{"compound": "isolated neutral P–Cl atom pair", "system": "energetically most favorable electronic state identified", "method": "scalar-relativistic r2SCAN", "energy separation of the two lowest-lying electronic configurations found at an internuclear distance of 0.15 Å [eV]": 0.19, "energy separation of the two lowest-lying electronic configurations found at an internuclear distance of 0.4 Å [eV]": 0.31, "energy separation of the two lowest-lying electronic configurations found at an internuclear distance of 0.5 Å [eV]": 0.98, "energy separation of the two lowest-lying electronic configurations found at an internuclear distance of 0.6 Å [eV]": 0.84, "energy separation of the two lowest-lying electronic configurations found at an internuclear distance of 0.7 Å [eV]": 0.71, "energy separation of the two lowest-lying electronic configurations found at an internuclear distance of 0.8 Å [eV]": 0.08}
{"compound": "isolated neutral B–Ge atom pair", "system": "energetically most favorable electronic state identified", "method": "scalar-relativistic r2SCAN", "energy separation of the two lowest-lying electronic configurations found at an internuclear distance of 1.6 Å [eV]": 0.26}
{"compound": "isolated neutral Zn–Tc atom pair", "system": "energetically most favorable electronic state identified", "method": "scalar-relativistic r2SCAN", "energy separation of the two lowest-lying electronic configurations found at an internuclear distance of 0.6 Å [eV]": 0.76, "energy separation of the two lowest-lying electronic configurations found at an internuclear distance of 0.7 Å [eV]": 0.75, "energy separation of the two lowest-lying electronic configurations found at an internuclear distance of 0.8 Å [eV]": 0.71, "energy separation of the two lowest-lying electronic configurations found at an internuclear distance of 0.9 Å [eV]": 0.78, "energy separation of the two lowest-lying electronic configurations found at an internuclear distance of 1 Å [eV]": 0.88, "energy separation of the two lowest-lying electronic configurations found at an internuclear distance of 1.1 Å [eV]": 0.21}
{"compound": "isolated neutral Mg–Tl atom pair", "system": "energetically most favorable electronic state identified", "method": "scalar-relativistic r2SCAN", "energy separation of the two lowest-lying electronic configurations found at an internuclear distance of 1.4 Å [eV]": 0.79, "energy separation of the two lowest-lying electronic configurations found at an internuclear distance of 1.5 Å [eV]": 0.62, "energy separation of the two lowest-lying electronic configurations found at an internuclear distance of 1.6 Å [eV]": 0.46, "energy separation of the two lowest-lying electronic configurations found at an internuclear distance of 1.8 Å [eV]": 0.11, "energy separation of the two lowest-lying electronic configurations found at an internuclear distance of 2 Å [eV]": 0.24, "energy separation of the two lowest-lying electronic configurations found at an internuclear distance of 2.2 Å [eV]": 0.59}
{"compound": "an isolated pair of neutral Ne and Pb atoms", "system": "lowest electronic state found", "method": "scalar-relativistic r2SCAN", "energy separation of the two lowest-lying electronic configurations found at an internuclear distance of 0.25 Å [eV]": 0.39, "energy separation of the two lowest-lying electronic configurations found at an internuclear distance of 0.3 Å [eV]": 0.42, "energy separation of the two lowest-lying electronic configurations found at an internuclear distance of 0.35 Å [eV]": 0.18, "energy separation of the two lowest-lying electronic configurations found at an internuclear distance of 0.4 Å [eV]": 0.06, "energy separation of the two lowest-lying electronic configurations found at an internuclear distance of 0.45 Å [eV]": 0.80, "energy separation of the two lowest-lying electronic configurations found at an internuclear distance of 0.5 Å [eV]": 0.92}
{"compound": "isolated neutral In–Os atom pair", "system": "energetically most favorable electronic state identified", "method": "scalar-relativistic r2SCAN", "energy separation of the two lowest-lying electronic configurations found at an internuclear distance of 1.5 Å [eV]": 0.14, "energy separation of the two lowest-lying electronic configurations found at an internuclear distance of 1.6 Å [eV]": 0.22, "energy separation of the two lowest-lying electronic configurations found at an internuclear distance of 1.8 Å [eV]": 0.43, "energy separation of the two lowest-lying electronic configurations found at an internuclear distance of 2 Å [eV]": 0.13, "energy separation of the two lowest-lying electronic configurations found at an internuclear distance of 2.2 Å [eV]": 0.33, "energy separation of the two lowest-lying electronic configurations found at an internuclear distance of 2.4 Å [eV]": 0.43}
{"compound": "isolated neutral Ge–Kr atom pair", "system": "energetically most favorable electronic state identified", "method": "scalar-relativistic r2SCAN", "energy separation of the two lowest-lying electronic configurations found at an internuclear distance of 0.25 Å [eV]": 0.24, "energy separation of the two lowest-lying electronic configurations found at an internuclear distance of 0.5 Å [eV]": 0.19, "energy separation of the two lowest-lying electronic configurations found at an internuclear distance of 0.6 Å [eV]": 0.62, "energy separation of the two lowest-lying electronic configurations found at an internuclear distance of 2.8 Å [eV]": 0.81}
{"compound": "isolated neutral Fe–Rh atom pair", "system": "energetically most favorable electronic state identified", "method": "scalar-relativistic r2SCAN", "energy separation of the two lowest-lying electronic configurations found at an internuclear distance of 1.8 Å [eV]": 0.53, "energy separation of the two lowest-lying electronic configurations found at an internuclear distance of 2 Å [eV]": 0.57}
{"compound": "isolated neutral Li–Bi atom pair", "system": "energetically most favorable electronic state identified", "method": "scalar-relativistic r2SCAN", "energy separation of the two lowest-lying electronic configurations found at an internuclear distance of 2.2 Å [eV]": 0.40, "energy separation of the two lowest-lying electronic configurations found at an internuclear distance of 2.4 Å [eV]": 0.61}
{"compound": "an isolated pair of neutral Ar and Mo atoms", "system": "lowest electronic state found", "method": "scalar-relativistic r2SCAN", "energy separation of the two lowest-lying electronic configurations found at an internuclear distance of 0.7 Å [eV]": 0.76, "energy separation of the two lowest-lying electronic configurations found at an internuclear distance of 0.8 Å [eV]": 0.58, "energy separation of the two lowest-lying electronic configurations found at an internuclear distance of 1.1 Å [eV]": 0.40, "energy separation of the two lowest-lying electronic configurations found at an internuclear distance of 1.2 Å [eV]": 0.11, "energy separation of the two lowest-lying electronic configurations found at an internuclear distance of 1.3 Å [eV]": 0.35, "energy separation of the two lowest-lying electronic configurations found at an internuclear distance of 1.4 Å [eV]": 0.79}
{"compound": "isolated neutral B–W atom pair", "system": "energetically most favorable electronic state identified", "method": "scalar-relativistic r2SCAN", "energy separation of the two lowest-lying electronic configurations found at an internuclear distance of 0.9 Å [eV]": 0.59, "energy separation of the two lowest-lying electronic configurations found at an internuclear distance of 1.1 Å [eV]": 0.90, "energy separation of the two lowest-lying electronic configurations found at an internuclear distance of 1.2 Å [eV]": 0.19, "energy separation of the two lowest-lying electronic configurations found at an internuclear distance of 1.3 Å [eV]": 0.26, "energy separation of the two lowest-lying electronic configurations found at an internuclear distance of 1.4 Å [eV]": 0.33, "energy separation of the two lowest-lying electronic configurations found at an internuclear distance of 1.5 Å [eV]": 0.57}
{"compound": "isolated neutral As–Cs atom pair", "system": "energetically most favorable electronic state identified", "method": "scalar-relativistic r2SCAN", "energy separation of the two lowest-lying electronic configurations found at an internuclear distance of 0.7 Å [eV]": 0.43, "energy separation of the two lowest-lying electronic configurations found at an internuclear distance of 2.2 Å [eV]": 0.93, "energy separation of the two lowest-lying electronic configurations found at an internuclear distance of 2.4 Å [eV]": 0.05, "energy separation of the two lowest-lying electronic configurations found at an internuclear distance of 2.6 Å [eV]": 0.61, "energy separation of the two lowest-lying electronic configurations found at an internuclear distance of 2.8 Å [eV]": 0.34}
{"compound": "an isolated pair of neutral V and Se atoms", "system": "lowest electronic state found", "method": "scalar-relativistic r2SCAN", "energy separation of the two lowest-lying electronic configurations found at an internuclear distance of 1.2 Å [eV]": 0.28, "energy separation of the two lowest-lying electronic configurations found at an internuclear distance of 1.3 Å [eV]": 0.19, "energy separation of the two lowest-lying electronic configurations found at an internuclear distance of 1.4 Å [eV]": 0.55, "energy separation of the two lowest-lying electronic configurations found at an internuclear distance of 1.5 Å [eV]": 0.53, "energy separation of the two lowest-lying electronic configurations found at an internuclear distance of 1.6 Å [eV]": 0.28, "energy separation of the two lowest-lying electronic configurations found at an internuclear distance of 1.8 Å [eV]": 0.44}
{"compound": "an isolated pair of neutral Se and Sb atoms", "system": "lowest electronic state found", "method": "scalar-relativistic r2SCAN", "energy separation of the two lowest-lying electronic configurations found at an internuclear distance of 0.3 Å [eV]": 0.27, "energy separation of the two lowest-lying electronic configurations found at an internuclear distance of 0.35 Å [eV]": 0.24, "energy separation of the two lowest-lying electronic configurations found at an internuclear distance of 0.4 Å [eV]": 0.02, "energy separation of the two lowest-lying electronic configurations found at an internuclear distance of 0.45 Å [eV]": 0.09, "energy separation of the two lowest-lying electronic configurations found at an internuclear distance of 0.6 Å [eV]": 0.03, "energy separation of the two lowest-lying electronic configurations found at an internuclear distance of 0.7 Å [eV]": 0.11}
{"compound": "isolated neutral Li–Ni atom pair", "system": "energetically most favorable electronic state identified", "method": "scalar-relativistic r2SCAN", "energy separation of the two lowest-lying electronic configurations found at an internuclear distance of 0.07 Å [eV]": 0.64, "energy separation of the two lowest-lying electronic configurations found at an internuclear distance of 0.1 Å [eV]": 0.55, "energy separation of the two lowest-lying electronic configurations found at an internuclear distance of 0.125 Å [eV]": 0.51, "energy separation of the two lowest-lying electronic configurations found at an internuclear distance of 0.15 Å [eV]": 0.52, "energy separation of the two lowest-lying electronic configurations found at an internuclear distance of 0.2 Å [eV]": 0.61, "energy separation of the two lowest-lying electronic configurations found at an internuclear distance of 0.25 Å [eV]": 0.74}
{"compound": "isolated neutral Cu–I atom pair", "system": "energetically most favorable electronic state identified", "method": "scalar-relativistic r2SCAN", "energy separation of the two lowest-lying electronic configurations found at an internuclear distance of 0.3 Å [eV]": 0.13, "energy separation of the two lowest-lying electronic configurations found at an internuclear distance of 0.4 Å [eV]": 0.90, "energy separation of the two lowest-lying electronic configurations found at an internuclear distance of 0.45 Å [eV]": 0.93, "energy separation of the two lowest-lying electronic configurations found at an internuclear distance of 0.5 Å [eV]": 0.60, "energy separation of the two lowest-lying electronic configurations found at an internuclear distance of 0.6 Å [eV]": 0.10, "energy separation of the two lowest-lying electronic configurations found at an internuclear distance of 0.7 Å [eV]": 0.18}